Simulation summary

With DFT (LDA), we obtain for ordered Cd0.25Hg0.75Te (P-43m) (remark: doubtful: it includes the strain energy of another functional's geometry) a mixing energy relative to CdTe and HgTe in the F-43m structure of 2.865 meV/atom.